[rev-vdW-DF2//r2SCAN+rVV10] α-cristobalite SiO₂(101) terminated by 4.9 non-geminal single silanol groups per nm², reaction O-Sn(NMe2)3* + OH → O-Sn(NMe2)2(OH)* + NMe2 (ligand's substitution by a radical; following O-H* + Sn(NMe2)4 → O-Sn(NMe2)3* + HNMe2; the grafted Sn is bonded to one O of the surface), cell cross-section 1.63 nm² parallel to the surface (remark: not checked against measurements; an electron probably moves on adsorption; the saddle may be that of another motion; the surface has already gained unpaired spins): activation barrier relative to the adsorbed state = 0.33 eV, overall activation energy, largest rise from any state to a later one, with desorption included = 0.77 eV
[PBEsol (partly with r2SCAN force constants) + T-matrix and Boltzmann transport] c-In₂O₃, Ca dopant on an In site (CaIn), In(C2) site, q = -1, without phonon-carrier scattering, n_def = 1e20 cm⁻³ (remark: the same calculation in r2SCAN missed its lab check on dopants that give free carriers; the defect's scattering is probably a little low): reduction in lattice thermal conductivity at room temperature = 4.4 %, Δ(1/κ) at room temperature = 3.6 m K/kW
[rev-vdW-DF2//r2SCAN+rVV10] initially bare CoSi2(111), ending in a Si-Co-Si trilayer, after adsorbing 12.8 H per nm², removal of one surface atom as Co(g), simulation cell with a 1.10 nm² cross-section parallel to the surface (remark: not checked against measurements; an upper bound): energy required for removal at the least strongly held site found, any ligands being taken from the surface = 6.29 eV
[ωB97M-V//ωB97X-D3(BJ)] gaseous SiH2Br, name: bromosilyl radical: adiabatic ionization potential = 7.68 eV
[r2SCAN ΔSCF on r2SCAN+rVV10 geometries] bare Ru(0001) surface, C atom (bonded to 2 H and 2 C) of intact adsorbed (2,4-dimethylpentadienyl)(ethylcyclopentadienyl)ruthenium, coverage 0.99 × 10¹⁴ cm⁻² (remark: its lab check passed, but had no case like this; partly dissociated, with a bond stretched by over 18%; the hole is probably overscreened in this small cell; a charge-transfer final state, so the main line may lie higher): C 1s XPS peak position on a Fermi-referenced binding-energy scale calibrated with one measured line = 285.41 eV
[r2SCAN] a-InGaZnO₄ (low density, 4.75 g/cc), Ga atom (with a share of the trapped electrons; neighbours O at 1.84, 1.93 and 1.95 Å; nearest metal Zn at 2.40 Å; 3.74 Å from the defect) at an O vacancy holding one H (charge -1; as H on metal; the missing O was bonded to 1 Ga and 3 Zn; nearest metals Ga at 1.7 Å, Zn at 1.8 Å, Zn at 2.1 Å, Ga at 3.7 Å and In at 3.7 Å) (remark: not checked against measurements; a learned potential made the glass; it may ionize in a larger cell; metals trap two of the electrons, and in HSE06 such forms are almost never as stable as charge +1; without the cell's charged background, about 0.2 eV higher per unit of positive charge; with the core hole its sign may differ): initial-state Ga 1s core-level binding energy shift relative to the Ga average in the defect-free film = -0.45 eV, initial-state contribution to the Ga 1s binding energy shift, referenced to the same atom with no defect present = -0.19 eV
[ωB97M-V//ωB97X-D3(BJ)] the gas-phase ion-pair formation e⁻ + SiMe2(NMe2)2 → SiMe2(NMe2)⁺ + NMe2⁻ + e⁻ (remark: not checked against measurements): thermochemical threshold Eth(0 K) = 9.01 eV
[HISS] monoclinic ZrO2 in P21/c, In on Zr's site, net spin 1 μB at charge 0 and 0 μB at charge -1 (remark: the same atoms are lower as another defect; the host itself traps this carrier about as well; this method missed its lab check): acceptor ionization energy (0/−) = 1.10 eV, Ec − ε(0/−) = 5.03 eV